Ba2IrAgN (space group P4/mmm), neutral Ir vacancy, 30-atom cell / HSE03 / density of electronic states g(E) within roughly 0.4 eV on either side of the Fermi level 0.433 states/eV per atom
Ag4Al3 (space group R3, #146), neutral Ag-on-Al antisite, 28-atom simulation cell / r2SCAN+rVV10 / density of electronic states g(E) within roughly 0.4 eV on either side of the Fermi level 0.258 states/eV per atom
S3Se5TaW3 (space group P3m1, #156), neutral Ta-on-W antisite (next to 6 Se), 36-atom simulation cell / rev-vdW-DF2 / density of electronic states g(E) within roughly 0.4 eV on either side of the Fermi level 0.315 states/eV per atom
PdRh2Se4 (space group Fd-3m, #227) / LDA / density of electronic states g(E) within roughly 0.4 eV on either side of the Fermi level 0.538 states/eV per atom
La2Pt5Zn5 (space group Pmmm, #47), Fe-on-Pt substitution (next to 6 Zn), 1 out of 10 / HSE12s / density of electronic states g(E) within roughly 0.4 eV on either side of the Fermi level 0.396 states/eV per atom / spin polarization ratio near the Fermi energy -1.16 % / total magnetization of the cell 3.735 μB / largest atomic spin magnetic moment 3.723 μB
NbTi3Si3Ge (space group Pm), neutral Nb vacancy, 32-atom cell / SG4 (remark: doubtful: the cell, or its vacuum, may be too small for this result) / density of electronic states g(E) within roughly 0.4 eV on either side of the Fermi level 0.555 states/eV per atom
InNiRhZr (space group F-43m, #216), Ga-on-In substitution, 1 out of 8 / r2SCAN / density of electronic states g(E) within roughly 0.4 eV on either side of the Fermi level 0.748 states/eV per atom
AlSZr3 (space group Cmcm, #63) / vdW-DF-cx / density of electronic states g(E) within roughly 0.4 eV on either side of the Fermi level 0.699 states/eV per atom
Cl6CsMnV (space group P312, #149) / GAM / density of electronic states g(E) within roughly 0.4 eV on either side of the Fermi level 0.458 states/eV per atom / spin polarization ratio near the Fermi energy 100 % / largest atomic spin magnetic moment 4.531 μB
Hf5N5Sc (space group P-1, #2), C-on-N substitution (site 2 of 3), 1 out of 15 / r2SCAN+SOC / density of electronic states g(E) within roughly 0.4 eV on either side of the Fermi level 0.302 states/eV per atom
Fe3Mn (space group P4/mmm, #123), Cr-on-Mn substitution, with 25% chromium / rev-vdW-DF2+SOC (remark: doubtful) / density of electronic states g(E) within roughly 0.4 eV on either side of the Fermi level 1.042 states/eV per atom / total magnetization of the cell 27.16 μB / largest atomic spin magnetic moment 2.293 μB / max. abs. orbital moment on a single atom 0.050 μB
Cu2Sn3 (space group P63/mmc, #194) / MS-PBEl / density of electronic states g(E) within roughly 0.4 eV on either side of the Fermi level 0.395 states/eV per atom
C6Ta3TiV2 (space group P3m1, #156), Ge-on-C substitution (site 2 of 6), 1 out of 24 / MS1 (remark: doubtful: the cells may differ in a second way, such as a distortion that only some of them made, so their differences needn't come from the stated change) / density of electronic states g(E) within roughly 0.4 eV on either side of the Fermi level 0.364 states/eV per atom
6R-Se2Ta (space group R3m, #160), Ge-on-Ta substitution (site 2 of 2), 1 out of 8 / rVV10+SOC / density of electronic states g(E) within roughly 0.4 eV on either side of the Fermi level 0.502 states/eV per atom
Hf4SbAs2P (space group P-6m2) / HSE06 / density of electronic states g(E) within roughly 0.4 eV on either side of the Fermi level 0.227 states/eV per atom
Au3Cu (space group Pm-3m, #221), Hg-on-Au substitution, with 16.7% mercury / PBEsol / density of electronic states g(E) within roughly 0.4 eV on either side of the Fermi level 0.292 states/eV per atom
Hf2Ni2Si3 (space group P21/m, #11), As-on-Si substitution (3-fold site), 1 out of 12 / HSE06 / density of electronic states g(E) within roughly 0.4 eV on either side of the Fermi level 0.281 states/eV per atom
PtTaZn2 (space group P4mm, #99), W-on-Ta substitution, 1 out of 8 / PBEsol / density of electronic states g(E) within roughly 0.4 eV on either side of the Fermi level 0.336 states/eV per atom
Ag3Ga8Y3 (space group C2/m, #12), La-on-Y substitution (17-fold site), 1 out of 6 / HSE06 / density of electronic states g(E) within roughly 0.4 eV on either side of the Fermi level 0.228 states/eV per atom
Ag3Au8In2 (space group Cmmm, #65), Ge-on-In substitution, 1 out of 4 / r2SCAN / density of electronic states g(E) within roughly 0.4 eV on either side of the Fermi level 0.297 states/eV per atom
AuPdZr2 (space group P4/mmm, #123), Hg-on-Au substitution, 1 out of 8 / PBEsol / density of electronic states g(E) within roughly 0.4 eV on either side of the Fermi level 0.969 states/eV per atom
CuGa4Ir3Sr2 (space group P-4m2, #115) / LDA / density of electronic states g(E) within roughly 0.4 eV on either side of the Fermi level 0.461 states/eV per atom
ε-Al8Fe5, Ni-on-Al substitution (11-fold site), 1 out of 16 / HSEsol / density of electronic states g(E) within roughly 0.4 eV on either side of the Fermi level 0.264 states/eV per atom / spin polarization ratio near the Fermi energy -17.93 % / total magnetization of the cell 20.93 μB / largest atomic spin magnetic moment 2.850 μB
IrLaO5 (space group C2/c, #15), N-on-O substitution (site 1 of 3), with 10% nitrogen / HSE06 / density of electronic states g(E) within roughly 0.4 eV on either side of the Fermi level 0.022 states/eV per atom / spin polarization ratio near the Fermi energy 15.59 % / total magnetization of the cell 1 μB / largest atomic spin magnetic moment 0.419 μB